Computed values

Zn2SnSiN4 (space group I-4), -2% biaxial strain in the (001) plane; r2SCAN+D3(BJ); minimum optical phonon frequency ω_min at the Γ point (imaginary modes negative) 160.7 cm⁻¹; average ε_∞ 5.623; mean long-wavelength refractive index 2.371
MnSnS4 (space group P2/m); r2SCAN+rVV10; V/N 20.7 A^3/atom
Cu2InAlSe4 (space group I-4); PBEsol; calculated minimum direct band gap 0.275 eV
Ti3SeS5 (space group P31m); rVV10; DOS within ~0.4 eV of E_F 0.289 states/eV per atom; arithmetic mean of the Voigt and Reuss shear moduli 25.90 GPa; VRH Young's modulus 64.06 GPa; highest Γ-point phonon frequency of the simulation cell 341.9 cm⁻¹; mixing enthalpy with respect to P-3m1 TiSe2 and P-3m1 TiS2 0.452 meV/atom; VRH Poisson's ratio 0.237
TaTi2AlB (space group P4/mmm); LDA; calculated band-gap energy 0.00 eV
Rh10NiPt (space group I4/mmm); SevenNet-l3i5 (machine-learned potential); V/N 14.1 A^3/atom
Ta2HfAl9 (space group Fmmm); MACE-MPA-0 (machine-learned potential); V/N 15.8 A^3/atom
CaCuNiGa2 (space group I-4m2); SevenNet-l3i5 (machine-learned potential); V/N 17.7 A^3/atom